DFT results

TaVO$_5$ (Pmc2$_1$), neutral vacant O site (Va$_\text{O}$) (site 2 of 5), 28 atoms/cell / r²SCANh / calculated largest gap near E$_F$: 1.123 eV / calculated gap between the highest occupied and lowest unoccupied levels: 0.000 eV / total spin magnetic moment of the cell: 2 μ_B / maximum site-projected spin moment: 0.325 μ_B
Cu2C2N2SeS (Pm) / HSE06 hybrid DFT / density: 3.140 g cm⁻³ / mean nearest-neighbour distance: 1.496 Å / nearest-neighbor distance averaged over S atoms: 1.666 Å / nearest-neighbor distance averaged over Se atoms: 1.818 Å
Y$_3$CuAl$_3$ (P$\bar{1}$), Ga dopant on an Al site (Ga$_\text{Al}$) (next to 2 Al), substitution level 1/12 / DFT-LDA (remark: doubtful: it includes the strain energy of another functional's geometry) / energy of substitution: -0.66 eV
Ta$_3$Mo$_8$ (C2/m), Nb dopant on a Ta site (Nb$_\text{Ta}$) (site 2 of 2), substitution level 1/9 / rev-vdW-DF2 (remark: doubtful: it includes the strain energy of another functional's geometry) / energy of substitution: 0.20 eV
Hg$_2$SeTe (I$\bar{4}$2d), (110) facet, 4.5 Å thin film / HSE06 hybrid DFT / calculated E$_{gap}$: 1.91 eV
PtCu$_6$ (I4/mmm), neutral vacant Cu site (Va$_\text{Cu}$) (site 3 of 3), 35 atoms/cell / HSE06 hybrid DFT / near-Fermi-level density of states (DOS, window half-width ≈ 0.4 eV): 0.257 states/eV per atom
SrLaZn$_2$Si$_2$, thin (11$\bar{2}$0)-oriented layer, ca. 8 Å thick, in the ordered crystal's own setting, outermost La sites occupied by Gd / DFT (PBEsol) / workfunction: 3.52 eV
LiInI$_4$O$_{12}$ (P$\bar{1}$), free-standing 2D crystal, 1 monolayer / optB88-vdW / ionization energy: 7.19 eV
WMo$_2$S$_4$Te$_2$ (Cm), free-standing 2D crystal, N = 2 layers / rVV10 (remark: doubtful) / electron effective mass: 1.02 m₀
Ti$_8$C$_3$N$_5$ (P$\bar{1}$), neutral N antisite on the C site (N$_\text{C}$) (site 2 of 2), pure-element reservoirs, 32-atom supercell / r²SCAN+rVV10 / E$_{form}$: -1.78 eV
BaCuBiAs (P4/nmm) / SevenNet-0 (machine-learned potential) / K$_0$: 31 GPa
Pt$_3$In$_2$ (P6$_3$/mmc), Mg dopant on an In site (Mg$_\text{In}$) (site 1 of 3), substitution level 1/16 / MS1 / near-Fermi-level density of states (DOS, window half-width ≈ 0.4 eV): 0.270 states/eV per atom